Calculated properties

Zr2AuCd in P4mm was studied in r2SCAN, where its mean atomic volume equals 20.7 Å³/atom.

MnFe3 in Pm-3m was studied in HSE06, where its mean atomic volume equals 13.6 Å³/atom.